DFT-HSE06 predicts that the GaInNAs(11-20) surface (#160) (7.4 Å thin film) has a calculated minimum vertical band gap of 0.887 eV. HSEsol predicts that RuMn15N16 (#229) (remark: not the ground state) has a maximum atom-resolved spin moment of 3.762 Bohr magnetons. DFT-HSE06 predicts that the (100) surface of Mg3ZnO4 (P4/nmm) (6.0 Å film) has a surface energy of 2.1 J/m^2. DFT-HSE06 gives SnZn2Au3Sc3 (#38) an E_form of -0.7 eV/atom. DFT-r2SCAN predicts that the point defect Ti_As in VAg2AsO6 (#2) (1/4 substitution) has a substitution energy E_sub of -4.1 eV. HSE12 predicts that ordered Na0.5Li0.5VSe2 (#12) has a calculated band gap Eg of 0.6 eV. DFT-PBEsol gives the ZnNiBe6(11-20) surface (#166) (9.2 Å thin film) a DOS within ~0.2 eV of EF of 0.282 states/eV per atom. DFT (LDA) gives the point defect Te_Pt[0] (site 4 of 4) in ordered PtSe1.5Te0.5 (#156) (vs. pure elements, 36 atoms/cell) (remark: doubtful: it includes the strain energy of another functional's geometry) a formation energy of 1.0 eV. DFT-HSE06 gives the point defect N_i[0] in Cu4Ag5 (#164) (36 atoms/cell) a DOS within ~0.4 eV of EF of 0.215 states/eV per atom. r²SCAN+rVV10 gives a neutral Te vacancy (site 2 of 2) in WMoS2SeTe (P3m1) (36-atom cell) a calculated electronic gap between occupied and empty levels of 0.000 eV. DFT-HSE06 predicts that ordered Cs1.5K0.5LiSb (#6) has an E_form of -0.5 eV/atom. DFT-PBEsol gives a neutral Sr vacancy in SrRuAgP (P4/nmm) (32-atom cell) a DOS within ~0.4 eV of EF of 0.397 states/eV per atom.